First-principles data

amorphous In-Zn-O with In:Zn = 5:1, O atom (bonded to 3 In and 1 Zn; 3.91 Å from the defect) at interstitial H (charge -1; as H on metal; nearest metals In at 1.8 Å, In at 2.6 Å, In at 2.7 Å, In at 3.0 Å and In at 3.1 Å) by DFT-r2SCAN (remark: such values missed their lab check; a learned potential made the glass; usually not the lowest form at this charge) → ¹⁷O quadrupolar coupling constant C_Q -2.66 MHz, η_Q 0.51
beta-Si3N4 (P63/m), Nb on Si's site by DFT-HSE06 (remark: this method missed its lab check on levels) → luminescence band width at 300 K for capture of an electron by the defect with charge +1 0.67 eV